Simulation summary

Crystal  Symmetry  Theory  Result
tavorite-type LiVPO4F  -  r2SCAN+U  mean Bader charge (Li) 0.92 e; mean Bader charge (V) 2.08 e; mean Bader charge (P) 3.89 e; mean Bader charge (O) -1.53 e; mean Bader charge (F) -0.78 e
tetragonal Bi5PdBa2  I4mm  r2SCAN+rVV10  mean Bader charge (Ba) 1.24 e; mean Bader charge (Pd) -0.60 e; mean Bader charge (Bi) -0.38 e
tetragonal Ga4Rh5Ge  P4/mmm  DFT (r2SCAN)  mean Bader charge (Rh) -0.61 e; mean Bader charge (Ga) 0.66 e; mean Bader charge (Ge) 0.42 e
orthorhombic FeNb3N  Cmcm  DFT (r2SCAN)  mean Bader charge (Nb) 0.99 e; mean Bader charge (Fe) -1.19 e; mean Bader charge (N) -1.77 e
La6NiTe2  P-62m  r2SCAN+rVV10  mean Bader charge (La) 0.78 e; mean Bader charge (Ni) -1.63 e; mean Bader charge (Te) -1.52 e
cubic Zn20Ir2U  Fd-3m  DFT (r2SCAN)  mean Bader charge (U) 1.24 e; mean Bader charge (Ir) -1.31 e; mean Bader charge (Zn) 0.07 e
tetragonal CaHI  P4/nmm  r2SCAN+rVV10  mean Bader charge (Ca) 1.51 e; mean Bader charge (H) -0.75 e; mean Bader charge (I) -0.76 e
trigonal Gd2SiBr2  P-3m1  r2SCAN+rVV10  mean Bader charge (Gd) 1.69 e; mean Bader charge (Si) -1.92 e; mean Bader charge (Br) -0.73 e
trigonal HfGaInCl6  P312  r2SCAN+rVV10  mean Bader charge (In) 0.86 e; mean Bader charge (Ga) 0.78 e; mean Bader charge (Hf) 2.48 e; mean Bader charge (Cl) -0.69 e
orthorhombic Pd2P  Pnma  DFT (r2SCAN)  mean Bader charge (Pd) 0.02 e; mean Bader charge (P) -0.04 e
monoclinic Zn2IrBa2  C2/m  DFT (r2SCAN)  mean Bader charge (Ba) 1.16 e; mean Bader charge (Ir) -1.50 e; mean Bader charge (Zn) -0.41 e
ScZr2Ir3  P4/mmm  DFT (r2SCAN)  mean Bader charge (Sc) 1.63 e; mean Bader charge (Zr) 1.74 e; mean Bader charge (Ir) -1.70 e
rhombohedral AgLaO3  R-3c  DFT (r2SCAN)  mean Bader charge (Ag) 1.19 e; mean Bader charge (La) 2.17 e; mean Bader charge (O) -1.12 e
orthorhombic RuTa  Cmmm  DFT (r2SCAN)  mean Bader charge (Ta) 1.20 e; mean Bader charge (Ru) -1.20 e
trigonal SnCa2Rb3Cl9  P-3m1  r2SCAN+rVV10  mean Bader charge (Rb) 0.91 e; mean Bader charge (Ca) 1.58 e; mean Bader charge (Sn) 1.37 e; mean Bader charge (Cl) -0.80 e
orthorhombic PbRu2Ce2  Cmmm  DFT (r2SCAN)  mean Bader charge (Ce) 1.20 e; mean Bader charge (Ru) -0.93 e; mean Bader charge (Pb) -0.53 e